Calculated properties

[DFT-HSE06] wurtzite ZnO (P63mc), C on O's site, net spin 0 μB at charge +6 and 1 μB at charge +5, in a metastable form at charge +6 (remark: one charge is never the lowest (negative U); an unsure charge correction; one vibration describes it poorly; such barriers missed their lab check, and real ones can be far lower): classical capture barrier from the configuration-coordinate curves (hole capture at charge +5) = 0.11 eV